First-principles data

Calculations on NbCrAlC in P-6m2 (+0.8% biaxial strain in the (11-20) plane) with DFT-r2SCAN yield a DOS within ~0.2 eV of E_F of 0.618 states/eV per atom, a strain-induced change in total energy of 1.888 meV/atom and an average in-plane stress (tensile positive) of 3.038 GPa. Calculations on hexagonal Cu5In in P-6m2 with DFT-PBEsol yield a DOS within ~0.2 eV of E_F of 0.273 states/eV per atom, a direction-averaged Drude plasma frequency of 7.106 eV, a basal-plane Drude plasma energy ħω_p of 6.977 eV, an unscreened plasma frequency along c of 7.358 eV, a direction-averaged resistivity scaling figure of merit (ρ_0λ) of 9.950 10⁻¹⁶ Ω m² and a ρλ perpendicular to the c-axis of 9.861 10⁻¹⁶ Ω m². With rev-vdW-DF2, we obtain for ZrWC2 in P-6m2 (+2.4% biaxial strain in the (0001) plane) a DOS within ~0.2 eV of E_F of 0.656 states/eV per atom, a mean Fermi velocity ⟨v_F⟩ of 2.925 10⁵ m/s, a strain-induced change in total energy of 23.78 meV/atom and an average in-plane stress (tensile positive) of 12.88 GPa. Calculations on TiYAl2O6 in P4/mmm with DFT-r2SCAN yield a DOS within ~0.2 eV of E_F of 0.131 states/eV per atom, a spin polarisation near the Fermi level of 100 % and a largest atomic spin magnetic moment of 1.003 μ_B.